Simulation summary

## Hg4S2SeTe in P3m1, P3m1 order with 40% unlike pairs
PET-OMat-S+D3(BJ) (machine-learned potential) results
mean atomic volume: 29.1 Å^3/atom

## InGaAl2O6 in R3
SevenNet-l3i5 (machine-learned potential) results
frequency of the lowest Γ-point optical mode (negative values denote imaginary frequencies): 152.8 1/cm

## YAl3N4 in P-43m
HSE06@PBE results
calculated direct band gap: 4.391 eV

## HfSSe in P-3m1, at 8 GPa
PBE+D3(BJ) results
mean atomic volume: 19.8 Å^3/atom

## SrCaNb2O6 in Fm-3m
rSCAN results
electronic density of states near the Fermi level (within about 0.2 eV): 0.238 states/eV per atom

## ordered CdSe0.25Te0.75 in Cm, +2.4% biaxial strain in the (100) plane, other dimensions held
HSE06@PBE results
calculated direct band gap: 1.052 eV

## SrZrPt4 in F-43m
DFT (PBEsol) results
electronic density of states near the Fermi level (within about 0.2 eV): 0.481 states/eV per atom

## β-Si3N4 in P63/m, started as P63/m
DFT (PBE) results
lattice parameter along the a axis: 7.662 Å
lattice parameter c: 2.925 Å
crystallographic density Dx: 3.133 g cm⁻³
mean nearest-neighbour distance: 1.745 Å
shortest Si–X distance (X any atom): 1.742 Å
observed: a = 7.608, c = 2.911 Å (β (hP14)), density = 3.1 g/cm³ (β, ceramic, hot-pressed)

## Hf3S5Se, two-dimensional structure, +1.5% biaxial strain in its plane
PET-OMAD-S+D3(BJ) (machine-learned potential) results
remark: without LO-TO splitting
highest-frequency Γ mode without LO–TO splitting: 308 1/cm

## HfZrMo4N6 in P312, -1% biaxial strain in the (0001) plane
PET-OMAD-S (machine-learned potential) results
elastic strain energy: 3.597 meV/atom
average in-plane stress (tensile positive): -5.648 GPa

## t-Se, +1.6% biaxial strain in the (0001) plane, other dimensions held
PBE+D3(BJ) results
frequency of the lowest Γ-point optical mode (negative values denote imaginary frequencies): 119.4 1/cm

## HfRhGe in P-62m, -1% biaxial strain in the (0001) plane
DFT (PBEsol) results
calculated Eg: 0.00 eV

## Fe2Pt3Ni3 in P4mm
DFT (PBEsol) results
electronic density of states near the Fermi level (within about 0.2 eV): 0.918 states/eV per atom
spin polarisation near the Fermi level: -55.71 %
largest local magnetic moment (spin contribution): 3.026 Bohr magnetons

## MnFe in Pm-3m
DFT-LDA results
lattice parameter along the a axis: 2.741 Å
crystallographic density Dx: 8.929 g cm⁻³
mean nearest-neighbour distance: 2.374 Å

## NbMoN2 in P-3m1, +3% biaxial strain in the (0001) plane, other dimensions held
PET-MAD-S 1.6 (machine-learned potential) results
elastic strain energy: 36.20 meV/atom
average in-plane stress (tensile positive): 17.63 GPa

## Hf4Ti2CN5 in P-3m1
TPSS results
electronic density of states near the Fermi level (within about 0.4 eV): 0.286 states/eV per atom

## Al3SbAs2 in P3m1, -4.5% biaxial strain in the (0001) plane, other dimensions held
MACE-MPA-0 (machine-learned potential) results
remark: without LO-TO splitting
highest-frequency Γ mode without LO–TO splitting: 402 1/cm

## Ba2LaRuO6 in P-1
DFT (PBEsol) results
magnetic moment per atom: 0.30 μ_B/atom

## HfSnO4 in P21/m, P21/m order with 40% unlike pairs
DFT (PBEsol) results
calculated Eg: 2.91 eV

## κ-AlCo3C
TPSS results
remark: doubtful
electronic density of states near the Fermi level (within about 0.2 eV): 0.489 states/eV per atom

## Sc2InAlN4 in C2/m, +2.4% uniaxial strain along [100], other dimensions held
LAK results
calculated Eg: 2.27 eV

## Ga4Al2P3As3 in P3m1
DFT-LDA results
directional harmonic mean hole mass ⟨1/mh*⟩⁻¹: 0.203 m0

## ordered Sn0.25Ge0.75O2 in Cmmm, +2.4% uniaxial strain along [010]
rigid-ion Morse (force field) results
mean atomic volume: 10.2 Å^3/atom

## Si2C3 in I-4m2, -1.2% uniaxial strain along [001]
GFN1-xTB (tight binding) results
mean atomic volume: 10.0 Å^3/atom

## La2SO6 in C2/c, -0.8% biaxial strain in the (010) plane
DFT (PBE) results
elastic strain energy: 1.005 meV/atom
average in-plane stress (tensile positive): -1.220 GPa

## Pt3V4O13 in R3m
PBE+U results
mean atomic volume: 14.0 Å^3/atom

## Rb2PdCl6 in Fm-3m, on the lattice of Cs2PdCl6
r2SCAN meta-GGA results
calculated Eg: 1.62 eV

## Ca3LaGe8 in P-4m2, +0.5% biaxial strain in the (100) plane
DFT (PBE) results
mean atomic volume: 24.4 Å^3/atom

## TiRuIr2O8 in Cmm2, -1.6% uniaxial strain along [010]
DFT (PBEsol) results
electronic density of states near the Fermi level (within about 0.4 eV): 0.481 states/eV per atom

## CrCoSeTe in P3m1
MACE-MPA-0 (machine-learned potential) results
mean atomic volume: 18.3 Å^3/atom

## Ni3In2 in R-3m, +2.4% shear strain between [11-20] and [1-100]
PET-OMAD-S (machine-learned potential) results
elastic strain energy: 1.460 meV/atom
shear stress: 1.323 GPa

## ordered CdS0.5Te0.5 in P-4m2
PW91 results
remark: without LO-TO splitting
highest-frequency Γ mode without LO–TO splitting: 240 1/cm